crystal & symmetry & system & method & remark & result \\
\hline
TiSi2 & Fddd, #70 & P on Si's site near Si on Ti's site, a < b < c & r2SCAN + defect scattering theory & not checked against measurements; another form has nearly the same energy & residual resistivity in the dilute limit (averaged over directions) 25.7 μΩ cm per at.%; residual resistivity in the dilute limit (along a) 26.1 μΩ cm per at.%; residual resistivity in the dilute limit (along b) 24.5 μΩ cm per at.%; residual resistivity in the dilute limit (along c) 26.6 μΩ cm per at.% \\
Al3Y & P6_3/mmc, #194 & V_Y-O_i complex & RPBE + defect scattering theory & not checked against measurements & residual resistivity in the dilute limit (averaged over directions) 61.5 μΩ cm per at.% \\
Al2Ti & Cmmm, #65 & V_Al-N_i complex, 2b-site Al vacancy (a shorter than b) & RPBE + defect scattering theory & not checked against measurements & residual resistivity in the dilute limit (averaged over directions) 23.3 μΩ cm per at.% \\
Pd2Al3 & P-3m1, #164 & N_i, forcing a single Pd atom off its regular site & r2SCAN + defect scattering theory & not checked against measurements; less reliable, as a host atom has left its site & residual resistivity in the dilute limit (averaged over directions) 33.8 μΩ cm per at.%; residual resistivity in the dilute limit (along a) 28.0 μΩ cm per at.%; residual resistivity in the dilute limit (along c) 45.3 μΩ cm per at.% \\
AuAl & P2_1/m, #11 & C at a vacancy of Au near Au on Al's site, replacing one 2e Al atom whose nearest neighbor is Au at 2.59 Å, cell with β = 92° & LAK + defect scattering theory & not checked against measurements; less reliable, as a host atom has left its site; may depend on the cell's size & residual resistivity in the dilute limit (averaged over directions) 44.2 μΩ cm per at.% \\
Al8Mo3 & C2/m, #12 & V_Al-C_i complex, Al(4i) vacancy, first neighbor Mo at 2.55 Å, β = 101° & r2SCAN + defect scattering theory & not checked against measurements; only the initial slope, as a whole at.% may add far less; may not be converged with the cell's size & residual resistivity in the dilute limit (averaged over directions) 1640 μΩ cm per at.%; residual resistivity in the dilute limit (along a) 1450 μΩ cm per at.%; residual resistivity in the dilute limit (along b) 2340 μΩ cm per at.%; residual resistivity in the dilute limit (along c) 1280 μΩ cm per at.% \\
CuAl & C2/m, #12 & F at a vacancy of Cu near Cu on Al's site, on one Al 2d site, cell angle β = 125° & RPBE + defect scattering theory & not checked against measurements; another form has nearly the same energy & residual resistivity in the dilute limit (averaged over directions) 19.1 μΩ cm per at.% \\
ZrAl & Cmcm & added Zr atom, having taken the site of one Al, which it pushed off & r2SCAN + defect scattering theory & not checked against measurements; less reliable, as a host atom has left its site; may depend on the cell's size; another form may be the real one & residual resistivity in the dilute limit (averaged over directions) 58.9 μΩ cm per at.%; residual resistivity in the dilute limit (along a) 25.0 μΩ cm per at.%; residual resistivity in the dilute limit (along b) 78.7 μΩ cm per at.%; residual resistivity in the dilute limit (along c) 72.9 μΩ cm per at.% \\
Al2Ca & Fd-3m, #227 & V_Al-N_i complex, in a hole beside the vacant site & PBEsol + defect scattering theory & not checked against measurements; another form may be the real one; another form has nearly the same energy & residual resistivity in the dilute limit 26.3 μΩ cm per at.% \\